## H-covered Si0.5Ge0.5(100) surface (2×1, 1 H on each dimer atom), etch step (*Ge)(*Si)(*SiH)GeH + H2O2(g) → (*Ge)(*Si)GeH(OH) + *SiH(OH) (H2O2 breaking the Ge-Si dimer bond), at the Ge that starts bonded to H at 1.54, Si at 2.40, Si at 2.46 and Ge at 2.44 Å, whose 2.46 Å bond breaks, 1.22 nm² cell
HSE06-D3(BJ)//r²SCAN+rVV10 results
remark: its k-points omit Γ, so the gap may be too wide; one random arrangement of the alloy
calculated band gap of the thin slab before the reaction step, including surface states: 2.07 eV
highest occupied level of the slab relative to the vacuum level before reaction: -5.26 eV
lowest unoccupied level of the slab relative to the vacuum level before reaction: -3.19 eV
calculated gap between the highest occupied and lowest unoccupied levels of the thin slab, surface states included, after the step and loss of any gaseous product: 2.11 eV
highest occupied energy level of the slab relative to vacuum after the reaction step and removal of any gaseous product: -5.28 eV
lowest unoccupied energy level of the slab relative to vacuum after the reaction step and removal of any gaseous product: -3.18 eV

## bare α-quartz SiO2(0001), closed by siloxane bridges, etch step (*O)3SiF + H2O(g) → (*O)2SiF(OH) + *OH (H2O breaking the Si-O back bond; once the site has reacted with 1 HF), 1.44 nm² cell
HSE06-D3(BJ)//r²SCAN+rVV10 results
remark: one edge is a state of the slab's back
calculated band gap of the thin slab before the reaction step, including surface states: 7.43 eV
highest occupied level of the slab relative to the vacuum level before reaction: -9.56 eV
lowest unoccupied level of the slab relative to the vacuum level before reaction: -2.13 eV
calculated energy gap Eg of the thin slab with its surface states at the transition state: 7.27 eV
calculated E_gap (thin slab, incl. surface states, products adsorbed): 7.13 eV

## Ge(100)-(2×1):H with one H per dimer atom, etch step (*Ge)2(*GeH)GeF + F2(g) → (*Ge)2GeF2 + *GeHF (F2 breaking the Ge-Ge dimer bond), 1.28 nm² cell
HSE06-D3(BJ)//r²SCAN+rVV10 results
remark: its k-points omit Γ, so the gap may be too wide
calculated band gap of the thin slab before the reaction step, including surface states: 1.75 eV
highest occupied level of the slab relative to the vacuum level before reaction: -5.41 eV
lowest unoccupied level of the slab relative to the vacuum level before reaction: -3.66 eV
calculated gap between the highest occupied and lowest unoccupied levels of the thin slab, surface states included, after the step and loss of any gaseous product: 1.84 eV
highest occupied energy level of the slab relative to vacuum after the reaction step and removal of any gaseous product: -5.54 eV
lowest unoccupied energy level of the slab relative to vacuum after the reaction step and removal of any gaseous product: -3.70 eV

## (11-20) surface of 4H-SiC with H adsorbed on the remaining sites, reaction SiH2(g) + CH3* → CH2(SiH3)* (insertion in a surface bond) at a surface Si atom, a neighbouring C bears H, 1.07 nm² cell
HSE06-D3(BJ)//r²SCAN+rVV10 results
remark: its k-points omit Γ, so the gap may be too wide
calculated thin-slab band gap including surface states before the reaction: 4.53 eV
highest occupied level of the slab relative to the vacuum level before the reaction: -5.89 eV
slab LUMO energy relative to vacuum before the reaction step: -1.36 eV
calculated band gap Eg of the thin slab with surface states at the transition-state geometry: 4.00 eV
calculated energy gap of the thin slab including surface states with the products bound to the surface: 4.53 eV

## hydroxylated ZnO(0001) (wurtzite) with 5.6 μ-OH per nm², reaction O-H* + SiCl4 → O-SiCl3* + HCl (first ligand exchange), 1.08 nm² cell
HSE06-D3(BJ)//r²SCAN+rVV10 results
remark: the polar slab has an unscreened field
calculated thin-slab band gap including surface states before the reaction: 2.82 eV
highest occupied level of the slab relative to the vacuum level before the reaction: -4.97 eV
slab LUMO energy relative to vacuum before the reaction step: -2.15 eV

## clean (10-10) AlN, reaction SiH2Cl2(g) → SiH2Cl* + Cl* (dissociative adsorption; SiH2Cl goes to the N atom and Cl to the Al atom) at two bonded surface atoms (bare Al and bare N), 1.23 nm² cell
HSE06-D3(BJ)//r²SCAN+rVV10 results
remark: its k-points omit Γ, so the gap may be too wide; the path is probably at a poor site
calculated energy gap of the thin slab including surface states with the products bound to the surface: 4.02 eV

## Si(100)-(2×1):H with one H per dimer atom, etch step H2O2(g) → H2O (near the surface, with no covalent bond to it) + O (on the site's neighbour Si and a further Si), with the surface's Si-Si parted (the first reaction of H2O2 near the C-Si back bond of (*Si)2(*SiH)CH; C in place of the reacting Si atom), 1.18 nm² cell
r²SCAN+rVV10 results
remark: its k-points omit Γ, so the gap may be too wide
calculated band gap of the thin slab before the reaction step, including surface states: 1.65 eV
calculated energy gap Eg of the thin slab with its surface states at the transition state: 1.26 eV
calculated E_gap (thin slab, incl. surface states, products adsorbed): 1.80 eV

## hydroxylated m-ZrO2(-111) (4.5 bridging OH nm⁻²), reaction O-H* + Zr(OtBu)4 → O-Zr(OtBu)3* + tBuOH (first ligand exchange), 1.33 nm² cell
HSE06-D3(BJ)//r²SCAN+rVV10 results
calculated thin-slab band gap including surface states before the reaction: 5.54 eV
highest occupied level of the slab relative to the vacuum level before the reaction: -7.23 eV
slab LUMO energy relative to vacuum before the reaction step: -1.69 eV
calculated band gap Eg of the thin slab with surface states at the transition-state geometry: 5.41 eV
calculated E_gap (thin slab, incl. surface states, after reaction, any gas product removed): 5.47 eV
highest occupied level of the slab relative to the vacuum level after the reaction and removal of any gaseous product: -6.39 eV

## clean alpha-Al2O3 (1-102), etch step *OH + *OH → *O + H2O(g) (H2O forming from OH and a neighbouring OH; once the site has reacted with 2 HBr), 1.22 nm² cell
HSE06-D3(BJ)//r²SCAN+rVV10 results
calculated energy gap Eg of the thin slab with its surface states at the transition state: 4.86 eV
calculated gap between the highest occupied and lowest unoccupied levels of the thin slab, surface states included, after the step and loss of any gaseous product: 4.55 eV
highest occupied energy level of the slab relative to vacuum after the reaction step and removal of any gaseous product: -7.07 eV
lowest unoccupied energy level of the slab relative to vacuum after the reaction step and removal of any gaseous product: -2.52 eV

## clean AlN(11-20), neutral S atom on N's site, 1.07 nm² cell
HSE06-D3(BJ)//r²SCAN+rVV10 results
remark: its k-points omit Γ, so the gap may be too wide; the reference has a trapped carrier, so it depends on that one's depth
calculated slab gap with surface states, S in the topmost atomic layer: 1.50 eV
energy of the highest occupied slab level, S in the top atomic layer, vacuum-referenced: -3.74 eV
LUMO level of the slab with S in atomic layer 1 (vacuum level = 0): -2.24 eV
calculated slab gap (with surface states) for S in the second atomic layer: 2.05 eV
highest occupied level of the slab with S in the second atomic layer, relative to vacuum: -4.28 eV
lowest unoccupied level of the slab with S in the second atomic layer, relative to vacuum: -2.23 eV

## a-Si2N2O slab carrying 1.7 NH2, 3.4 OH and 3.4 NH per nm² of surface, etch step (*NH)2(*O)Si(OH) + HF(g) + HF(g) → (*NH)2SiF(OH) + *OH + HF(g) (HF breaking the Si-O back bond, with a second HF as the proton's relay), at the Si that starts bonded to O at 1.62, O at 1.66, N at 1.70 and N at 1.73 Å, whose 1.66 Å bond breaks, 1.18 nm² cell
HSE06-D3(BJ)//r²SCAN+rVV10 results
remark: its edge-sharing tetrahedra may be unusually reactive; one patch of a glass that a learned potential made; one site of one small amorphous model; the surface is metastable, as it has a lower form
calculated gap between the highest occupied and lowest unoccupied levels of the thin slab, surface states included, after the step and loss of any gaseous product: 5.25 eV
highest occupied energy level of the slab relative to vacuum after the reaction step and removal of any gaseous product: -6.76 eV
lowest unoccupied energy level of the slab relative to vacuum after the reaction step and removal of any gaseous product: -1.51 eV

## (10-10) face of GaN with one F adsorbed on each topmost Ga site and one H on each topmost N site, etch step *GaF + *NH + HCl(g) → *GaF-Cl + *NH-H (HCl splitting its H-Cl bond over GaF and NH), 0.99 nm² cell
HSE06-D3(BJ)//r²SCAN+rVV10 results
calculated band gap of the thin slab before the reaction step, including surface states: 3.85 eV
highest occupied level of the slab relative to the vacuum level before reaction: -8.71 eV
lowest unoccupied level of the slab relative to the vacuum level before reaction: -4.86 eV
calculated energy gap Eg of the thin slab with its surface states at the transition state: 3.86 eV
calculated E_gap (thin slab, incl. surface states, products adsorbed): 3.86 eV

## β-Si3N4(0001) with 6.0 NH2 and 6.0 NH per nm², reaction N-H* + AlBr3 → N-AlBr2* + HBr (first ligand exchange), 1.50 nm² cell
HSE06-D3(BJ)//r²SCAN+rVV10 results
calculated thin-slab band gap including surface states before the reaction: 4.14 eV
highest occupied level of the slab relative to the vacuum level before the reaction: -4.86 eV
slab LUMO energy relative to vacuum before the reaction step: -0.72 eV
calculated E_gap (thin slab, incl. surface states, after reaction, any gas product removed): 4.77 eV
highest occupied level of the slab relative to the vacuum level after the reaction and removal of any gaseous product: -6.19 eV
slab LUMO energy relative to vacuum after the reaction step (any gaseous product removed): -1.42 eV

## bare a-InGaZnO4, etch step F2(g) → F (on 1 O) + F (on 2 Zn) (F2 breaking its F-F bond), 1.16 nm² cell
HSE06-D3(BJ)//r²SCAN+rVV10 results
remark: a lower product lies off this path; one patch of a glass that a learned potential made
calculated E_gap (thin slab, incl. surface states, products adsorbed): 2.90 eV

## otherwise clean AlAs(110), reaction AsH3(g) + Cl* → AsH2* + HCl(g) (exchange with a surface group; the molecule's H atom bonds to the surface group's Cl atom, and the rest of the molecule stays on the surface) at a surface Al atom, a neighbouring As bears H, 1.36 nm² cell
r²SCAN+rVV10 results
remark: its k-points omit Γ, so the gap may be too wide; the saddle may be that of another motion
calculated band gap Eg of the thin slab with surface states at the transition-state geometry: 1.90 eV